monoclinic Ta3Hf2MnSb2 (#6) / DFT (r2SCAN) (remark: doubtful: it includes the strain energy of another functional's geometry) / energy of mixing from Ta3Mn3Sb2 and Ta3Hf3Sb2 in the Pmm2 structure: -27.39 meV/atom